{"compound": "Co6InSb", "space_group": "P4/mmm", "method": "PBEsol", "formation enthalpy [eV/atom]": 0.16}
{"compound": "PbAl2S4", "space_group": "I422", "method": "LDA", "remark": "doubtful: it includes the strain energy of another functional's geometry", "formation enthalpy [eV/atom]": -1.02}
{"compound": "Ba2PtCuZn6", "space_group": "Fm-3m", "method": "AM05", "remark": "doubtful: it includes the strain energy of another functional's geometry", "formation enthalpy [eV/atom]": -0.20}
{"compound": "In2CuTiS4", "space_group": "Amm2", "method": "r2SCAN", "formation enthalpy [eV/atom]": -0.67}
{"compound": "RuPtPdCu", "space_group": "F-43m", "method": "LDA", "remark": "doubtful: it includes the strain energy of another functional's geometry", "formation enthalpy [eV/atom]": 0.33}
{"compound": "Y4AgAuZn2", "space_group": "Pmm2", "method": "r2SCAN", "formation enthalpy [eV/atom]": -0.54}
{"compound": "MnFe", "space_group": "P4/mmm", "method": "LDA", "remark": "doubtful: it includes the strain energy of another functional's geometry", "formation enthalpy [eV/atom]": -0.08}
{"compound": "CuPt3Au3In3", "space_group": "P3m1", "method": "r2SCAN", "remark": "doubtful: it includes the strain energy of another functional's geometry", "formation enthalpy [eV/atom]": -0.24}
{"compound": "Pd2Au5AgHg", "space_group": "P-1", "system": "P-1 ordering, 100% unlike pairs", "method": "PET-MAD-S 1.6 (machine-learned potential)", "formation enthalpy [eV/atom]": -0.06}
{"compound": "Mg4Sn3Se5Te2", "space_group": "R3m", "method": "PBEsol", "formation enthalpy [eV/atom]": -0.78}
{"compound": "ZrTeF2", "space_group": "Pmmn", "method": "r2SCAN", "formation enthalpy [eV/atom]": -2.72}
{"compound": "CsRbV2N4", "space_group": "F-43m", "method": "PET-OMat-S (machine-learned potential)", "formation enthalpy [eV/atom]": -0.79}
{"compound": "PbZrPI", "space_group": "R3m", "method": "PBEsol", "formation enthalpy [eV/atom]": -0.56}
{"compound": "HfRhGa", "space_group": "Pnma", "method": "PBEsol", "formation enthalpy [eV/atom]": -0.79}
{"compound": "Pb6S2SeTe3", "space_group": "Pmmm", "method": "r²SCAN+rVV10", "formation enthalpy [eV/atom]": -0.53}
{"compound": "Na2LiCu3Ge6", "space_group": "R32", "method": "PBEsol", "formation enthalpy [eV/atom]": 0.15}
{"compound": "Cs2Al2Se3S", "space_group": "Pm", "method": "PBEsol", "formation enthalpy [eV/atom]": -1.20}
{"compound": "Ti2CoZn", "space_group": "P4/mmm", "method": "rMS-RPBEl", "formation enthalpy [eV/atom]": -0.27}
{"compound": "UNiSn5", "space_group": "P4/mmm", "method": "PET-OMat-S (machine-learned potential)", "formation enthalpy [eV/atom]": -0.06}
{"compound": "TiTaRu2Ga4", "space_group": "P4mm", "method": "optB86b-vdW", "formation enthalpy [eV/atom]": -0.27}
{"compound": "BaCeMn2O6", "space_group": "P4/mmm", "method": "HSE06", "remark": "doubtful: it includes the strain energy of another functional's geometry", "formation enthalpy [eV/atom]": -2.51}
{"compound": "C26H12Te8", "space_group": "P-1", "method": "rVV10", "formation enthalpy [eV/atom]": 0.26}
{"compound": "K2TiN2", "space_group": "P-3m1", "method": "HSE06", "formation enthalpy [eV/atom]": -0.35}
{"compound": "KTlAu2I4", "space_group": "I222", "method": "HSE06", "formation enthalpy [eV/atom]": -0.73}